Calculated properties

Within r²SCAN+rVV10, the tungsten molybdenum rhenium sulfide W2MoReS8 in Imm2, No. 44 is found to have a density of states within about 0.4 eV of the Fermi energy of 0.232 states/eV per atom.
Within DFT (PBEsol), the neutral V_Ca defect (8-fold site) in Ca-Ir-Sn compound Ca3IrSn3 in P-1, No. 2 (28-atom simulation cell) is found to have a density of states within about 0.4 eV of the Fermi energy of 0.505 states/eV per atom.
The (110) face of Gd-Pd-In compound GdPd2In in Fm-3m, No. 225 (d_slab = 4.8 Å) was studied in HSE06 hybrid DFT (remark: doubtful: it includes the strain energy of another functional's geometry), where its surface formation energy equals 0.85 J m-2.
the V-Mo-W-Ni compound V8MoW3Ni4 in I4/mmm, No. 139 was studied in BEEF-vdW, where its density of states within about 0.4 eV of the Fermi energy equals 1.219 states/eV per atom.
the Ni-Ag-Cu compound NiAg2Cu5 in Pmmm, No. 47 was studied in DFT (PBEsol), where its density of states within about 0.4 eV of the Fermi energy equals 0.443 states/eV per atom.
Within DFT (PBEsol), a (101)-oriented film of Nb-Cu compound Nb2Cu (around 8 angstroms thick, outermost copper swapped out for nickel) is found to have an E_vac − E_F of 4.30 eV.
A (010)-oriented film of Ca-Pd-Cu compound Ca3PdCu (~8 Å thick, indexed on the ordered crystal's axes) was studied in r2SCAN meta-GGA, where its density of states within about 0.2 eV of the Fermi energy equals 0.541 states/eV per atom.
Within DFT-LDA, the (100) face of Ga-Al compound Ga8Al3 in C2/m, No. 12 (d_slab = 8.5 Å) (remark: doubtful: the cells may differ in a second way, such as a distortion that only some of them made, so their differences needn't come from the stated change) is found to have a density of states within about 0.2 eV of the Fermi energy of 0.343 states/eV per atom.
the rubidium calcium zinc selenide Rb2CaZn2Se4 in C2/m, No. 12 was studied in HSE06 hybrid DFT, where its average nearest-neighbor distance for selenium atoms equals 2.477 Å.
Within r2SCAN meta-GGA, the (100) face of Pb3SSeTe in C2/m, No. 12 (d_slab = 13.0 Å) is found to have a surface formation energy of 0.27 J m-2.
The (110) face of strontium copper germanide SrCu3Ge2 in C2/m, No. 12 (d_slab = 3.9 Å) was studied in WC, where its computed VBM–CBM gap equals 0.00 eV.
Within DFT (PBEsol), the Te_B defect in CuAl2-type Cr2B (1 in every 8 substituted) is found to have a substitution energy of 6.48 eV.
A (100) film of Ba2CdB2O6 (about 8 Å thick, with Ca for the outermost Ba) was studied in EV93, where its computed VBM–CBM gap equals 2.57 eV.
A neutral Cu-on-Ag antisite in Ti3AgCu4 in Pmm2 (32-atom cell) was studied in N12, where its density of states within about 0.4 eV of the Fermi energy equals 0.892 states/eV per atom.
Within HISS, the (100) face of Cd5STe4 in Imm2, No. 44 (d_slab = 9.0 Å) is found to have a computed minimum direct band gap of 2.566 eV.
Within r2SCAN meta-GGA, a (100)-oriented film of Sc5GeS5 (~11 Å thick, indexed on the ordered crystal's axes) is found to have a density of states within about 0.2 eV of the Fermi energy of 0.378 states/eV per atom.
Within HSE06 hybrid DFT, the scandium germanide Sc2Ge in P4/nmm, No. 129 is found to have a computed VBM–CBM gap of 0.00 eV.
the nickel zinc carbide Ni6Zn2C in Fm-3m, No. 225 was studied in r2SCAN meta-GGA, where its length of lattice vector a equals 7.226 Å, its crystal density equals 8.714 g/cm3, its average distance from each atom to its closest neighbor equals 2.010 Å and its shortest nearest-neighbor distance equals 1.854 Å.
Within HSE06 hybrid DFT, the Cl_O defect in K2SO3 in P-3m1, No. 164 (1 in every 18 substituted) (remark: doubtful: it includes the strain energy of another functional's geometry) is found to have a substitution energy of 2.04 eV.
Within PET-OMat-S (machine-learned potential), a neutral Hf vacancy in HfCoSi in P4/nmm (24-atom cell, from the pure elements) is found to have an E_form of 3.76 eV.
Within r²SCAN+rVV10, the (010) face of Hf2NiGeSi in C2/m, No. 12 (d_slab = 5.8 Å) is found to have a density of states within about 0.2 eV of the Fermi energy of 0.811 states/eV per atom.
Within HSE06 hybrid DFT, the (11-20) surface of Mg2Cd3S4Se in R3m (6.2 Å film) is found to have an ionization energy of 6.50 eV.
the Ru-Co-Rh-Ni compound Ru8CoRhNi6 in Cm, No. 8 was studied in PET-OMat-S (machine-learned potential), where its formation energy per atom equals 0.15 eV per atom.
Within r2SCAN meta-GGA, the calcium magnesium fluoride CaMg3F8 in Pm-3m, No. 221 is found to have a computed VBM–CBM gap of 7.17 eV.